Calculated properties

r²SCAN predicts that rhombohedral intermetallic Mg6Cu6Be (space group R-3m) has a net magnetic moment of 0.00 μB per atom. r²SCAN+U predicts that K2BaV2(PO4)4 (space group C2/m) has a theoretical least direct gap of 1.42 eV. HSE gives trigonal Pb5Ta4O15 (lead tantalum oxide) (space group P-3m1) a theoretical band gap of 4.01 eV. r²SCAN gives trigonal Zr20Cd7Ga5N12 (zirconium cadmium gallium nitride) (space group P3m1) a shear modulus of 71 GPa and a Young's modulus of 181 GPa. r²SCAN gives CuTiRuO6 (space group Pna21) a net magnetic moment of 0.11 μB per atom. RPA, on RPBE's structures predicts that the (001) monoclinic intermetallic Rh2CuBi6 surface (space group Cm) (sites: 1) has an adsorption energy of O in the RPA of 1.25 eV, an adsorption energy of OH in the RPA of 0.50 eV and an adsorption energy of O less that of OH in the RPA of 0.75 eV. r²SCAN predicts that the (01-15) rhombohedral intermetallic Mg2CuZn3 surface (space group R-3m) has a surface energy of 1.21 J/m². HSE predicts that trigonal Nd4O5Te (space group P-3m1) (remark: 4f moments left out) has a net magnetic moment of 0.00 μB per atom.